First-principles data

HSE predicts that Cs₂ThH₂S₄(110) surface in #2 (13.1 Å thin film) has a calculated E_g (direct) of 3.608 eV. r²SCAN gives B-site Al (AlB) in Ba₂BO₃Br in #164 (1 in every 6 substituted) a lattice parameter a of 5.605 Å, a c-axis lattice parameter of 10.99 Å, a doped-site bond distance d_avg, averaged over the 3 nearest neighbours of 1.687 Å and a ΔV_atom/V_atom of 2.132 %. r²SCAN gives K₂CuVSe₄(100) surface in #70 (4.2 Å thin film) a net spin moment of 0.25 μB per atom. r²SCAN gives Ga-site Si (SiGa) in InGaS₂ in #140 (1 in every 8 substituted) a ΔE_sub of 0.58 eV. GGA-PBEsol gives a neutral missing Ag atom (VAg) (11-fold site) in La₄Au₂Ag₃ in #164 (36 atoms per supercell) an average nearest-neighbor outward relaxation at the defect site of -0.190 Å and a maximum host-atom displacement of 2.375 Å. r²SCAN gives Zr2Ru3NiSiGe2 in Pm a ρ of 8.600 g/cc, a ⟨d_NN⟩ of 2.500 Å, a lattice parameter a of 6.418 Å, a cell length b of 3.748 Å, a c-axis lattice parameter of 6.492 Å and a cell angle beta (conventional cell) of 117.5 °. r²SCAN gives the (010) surface of RaMg2S3 in Immm (7.8 Å film) a calculated E_g (direct) of 2.324 eV. GGA-PBEsol predicts that MgZn3Se2S2 in Cmm2 has a polycrystalline shear modulus in the Voigt-Reuss-Hill approximation of 26.18 GPa, a Hill-averaged Young's modulus of 69.39 GPa, a Poisson's ratio ν_H in the Hill approximation of 0.325, a longitudinal sound speed in the polycrystalline material of 4.878 km s⁻¹, a S-wave velocity of the polycrystalline material of 2.482 km s⁻¹ and a Debye temperature (elastic) of 297.3 K. DFT-LDA predicts that Al5P2Sb3 in Imm2 (remark: doubtful: it includes the strain energy of another functional's geometry) has a ΔH_f of -0.28 eV atom⁻¹. r²SCAN+SOC predicts that a neutral Nb-on-Al antisite (next to 2 Al, 4 Cu, 3 Nb and 3 Ta) in TaNbCu2Al2 in Amm2 (36-atom cell) (remark: doubtful: the average over energy may be far from the value at the Fermi level itself, and can even change the other way) has a N(E) within ~0.4 eV of E_F of 0.617 states/eV per atom. AM05 predicts that Ag₈Ge in #12 has a calculated energy band gap of 0.00 eV. HISS gives AgCu₂Al₂(101) surface in #127 (10.3 Å thin film) (remark: doubtful: it includes the strain energy of another functional's geometry) a γ_surf of 1.21 J/m².